Computed values

Crystal	Case	Theory	Remark	Vertical defect level above the valence band edge of amorphous In₃GaZn₂O₈, charge state -1 to -2 [eV]	Energy gained by relaxing the defect in charge state -2 from the geometry of charge state -1 [eV]	Vertical defect level above the valence band edge of amorphous In₃GaZn₂O₈, charge state -2 to -1 [eV]	Energy gained by relaxing the defect in charge state -1 from the geometry of charge state -2 [eV]	ΔQ between the relaxed geometries of charge states -1 and -2 [amu^½ Å]
interstitial-type O defect near the boundary of non-crystalline HfO₂ on non-crystalline In₃GaZn₂O₈	in amorphous HfO₂, 5.1 Å away from interface 1, relaxed coordination 2 × Hf + 1 × O in charge state 0 and 3 × Hf in charge state -2	hybrid DFT (HSE06)	one site in one model; a metastable level; includes a wider rearrangement of the stack; this method missed its lab check; includes rebonding	2.67	1.73	-0.32	1.26	16.7